When SnPb4Se5S in C2/m is calculated with GGA-PBEsol, the calculated band gap is 0.0 eV.

When a sheet of Zr3TiSe2Te6 in P2/m (1 layer) is calculated with HSE06+D3(BJ), the calculated band gap is 0.0 eV.

When the Mn5Fe2 (001) surface in C2/c (12.5-Å-thick slab) is calculated with GGA-PBEsol (remark: doubtful), the calculated band gap is 0.0 eV.

When the aluminium oxide (110) surface in C2/c (9.3-Å-thick slab) is calculated with sX-LDA, the calculated band gap is 5.2 eV. In experiments on bulk Al2O3 (hR10, R-3c), the band gap is 8.7 eV (ceramic, >99% purity).

When the In2SnSe (110) surface in I-42d (6.7-Å-thick slab) is calculated with r2SCAN meta-GGA, the calculated band gap is 0.4 eV.

When the (110) surface of CoPt2Ni in Pmm2 (4.3 Å film) is calculated with r2SCAN meta-GGA, the calculated band gap is 0.0 eV.

When HfSe in I4_1md is calculated with HSE06 hybrid DFT, the calculated band gap is 0.2 eV.

We ran HISS+SOC on the (100) surface of LaAgOSe in P4/nmm (10.2 Å film) and found that its calculated band gap is 1.9 eV.

When the AuCu4 (110) surface in I4/m (16.5-Å-thick slab) is calculated with HISS, the calculated band gap is 0.0 eV.

When sulphur in C222_1 is calculated with HSE06+D3(BJ), the calculated band gap is 2.7 eV. When S (Fddd) is measured, the band gap is 2.6 eV (300 K).

We ran HSE12 on Sc6RuGa2 in P-62m and found that its calculated band gap is 0.0 eV.

We ran HSE06 hybrid DFT on the (001) surface of CaMg4Ag2 in P42/mnm (9.1 Å film) and found that its calculated band gap is 0.0 eV.